First-principles data

formula	theory	total-energy change for the migration step [eV]	diffusion barrier [eV]
Pt migration along Si⁴⁺-O-Si⁴⁺ in amorphous SiO2 (model A, across site 5, Si-O-Si angle 125°)	HSE06 (CP2K, on relaxed structures)	0.480	1.90